Computed values

SrRuFeO₆ in P312, No. 149 by MACE-MPA-0 (machine-learned potential) -> volume 14.2 Å³/atom
Co₃CuNi₂ in P3m1, No. 156 by PBEsol+DMFT -> calculated band gap 0.00 eV
LaAuAl in C2/m by DFT-HSE06 -> density of states within about 0.2 eV of the Fermi level 0.474 states/eV per atom
Hf₃SiO in Cmcm, No. 63, [100]–[010] shear strain: +2.25% by BEEF-vdW -> calculated band gap 0.00 eV